Computed values

When the band of the scissor of OH2 bonded to La (one mode per cell) at the reacting site before the step La-O-H* + HfCl4 → La-O-HfCl3* + HCl (earlier: LaCp3 binds at O-H and loses Cp as CpH, then H2O replaces the grafted group's Cp with OH, releasing CpH (twice)) on (101)-oriented alpha-cristobalite SiO2 with 4.9 Q3 Si-OH surface sites per nm² (1.6 nm² supercell) is calculated with rev-vdW-DF2 (remark: such values missed their lab check in r2SCAN+rVV10; other bonds also changed, which the equation doesn't show), the wave number (harmonic) is 1606 cm-1.